Calculated properties

| compound | case | theory | remark | ZPE(TS) − ZPE(initial state), H isotope [eV] | ZPE correction to E_a,fwd with D in place of H [eV] | ZPE correction to the reverse activation energy (H) [eV] | zero-point contribution to the barrier of the back reaction with deuterium [eV] | ZPE(final state) − ZPE(initial state), H isotope [eV] | reaction-energy shift from zero-point motion for ²H [eV] |
|---|---|---|---|---|---|---|---|---|---|
| O vacancy near the monoclinic-HfO2(001)/amorphous-SiO2 interface | 6.0 Å into the amorphous SiO2 from interface 1, total charge 0, reaction: Si-Si + HF → Si-F + H-Si | DFT (r2SCAN) | one path at one site in one model; only H's modes are counted; not checked against measurements | -0.137 | -0.097 | -0.093 | -0.066 | -0.044 | -0.031 |
| regular Si-Ge bond near the interface of SiO2 on Ge(001) | 0.2 Å into the amorphous SiO2 from interface 2, total charge +1, reaction: Si-H-Ge → Si-Ge + H on a nearby anion | DFT (r2SCAN) | one path at one site in one model; an end point may not be fully relaxed; more than one step, with one saddle converged; the path dips below its end; the products have a lower arrangement; only H's modes are counted; not checked against measurements | -0.067 | -0.048 | -0.124 | -0.088 | 0.056 | 0.040 |
| an O vacancy near the interface of amorphous La2O3 on amorphous SiO2 | 1.2 Å into the amorphous SiO2 from interface 1, total charge 0, reaction: Si-Si + a free H atom → Si• + H-Si, or a bridge of H | DFT (r2SCAN) | one path at one site in one model; may include a change elsewhere in the stack; the start is hardly a minimum; only H's modes are counted; not checked against measurements | 0.014 | 0.010 | -0.199 | -0.141 | 0.214 | 0.151 |
| near-interfacial As DB backed by one Al and two Ga in the Al2O3/GaAs(001) heterostructure (As-terminated substrate) | 1.0 Å into the GaAs from interface 2, the lower As-terminated (001) face of GaAs against Al2O3, total charge 0, reaction: As-H + H′2 → As-H′ + HH′ | DFT (r2SCAN) | one path at one site in one model; only H's modes are counted; not checked against measurements | -0.043 | -0.031 | -0.057 | -0.040 | 0.014 | 0.010 |